Calculated properties

r2SCAN+SOC run on monoclinic tungsten diphosphide, bismuth atom occupying a tungsten lattice site, substitution level 1/12 (remark: doubtful: it includes the strain energy of another functional's geometry) finished: substitution energy = 5.61 eV
r2SCAN+D3(BJ)-ATM run on Ba7In3O2 (space group P2/m), lanthanum atom occupying a barium lattice site (site 3 of 4), substitution level 1/14 finished: substitution energy = -0.29 eV
LDA run on Ge2Bi2Te5 (space group R3m), cadmium atom occupying a bismuth lattice site (site 2 of 2), substitution level 1/8 finished: substitution energy = -0.16 eV
TM run on ordered Ti5Ge1.5Si1.5 (space group P-62m), gallium atom occupying a silicon lattice site, substitution level 1/6 (remark: doubtful: it includes the strain energy of another functional's geometry) finished: substitution energy = 0.88 eV